Calculated properties

Within r2SCAN meta-GGA, PtAl₂ (space group Fm3̄m, #225) (fluorite-type structure, in tension along [110], other stresses relaxed) (remark: past the first instability in r2SCAN) is found to have a d(Pt–Al) of the most stretched bond at tensile strain ε = 17.5% of 2.794 Å.